First-principles data

Q: What does Boltzmann equation in PET-MAD, on a structure that the potential relaxed and DFT didn't give for YMgIn3SnN6 (#4) (temperature: 300, grain: 50)?
A: The direction-averaged κL for 50 nm grains at room temperature from the phonon BTE with an MLIP is 7.36 W m⁻¹ K⁻¹.